Within rev-vdW-DF2, the reaction O2* → 2 O* on Rh(111) precovered with 1.3 (Cp) per nm² (1.57 nm² cell) (remark: this method missed its lab check on clean surfaces' barriers; the clean surface's value is doubtful; the clean surface's cell may differ in width) is found to have a TS energy shift, covered minus clean surface, gas-referenced of -0.16 eV. Within RPBE//rev-vdW-DF2, the reaction CH3OH* → CH3* + OH* on Ru(0001) precovered with 1.9 (EtCp) per nm² (A = 1.59 nm²) (remark: a structure isn't fully relaxed; it binds differently on the clean surface; the clean surface's cell may differ in width) is found to have a TS energy shift, covered minus clean surface, gas-referenced of 0.15 eV. HCOOH* dissociation into HCO* and OH* on F-precovered Mo(110) (7.1 F/nm²) (A = 1.12 nm²) was studied in rev-vdW-DF2 (remark: this method missed its lab check on clean surfaces' barriers; the barrier may be too high, as the path starts above the reactants' lowest state; the layer rearranges into a higher form than its reference, and a lower one may exist), where its TS energy shift, covered minus clean surface, gas-referenced equals 0.56 eV.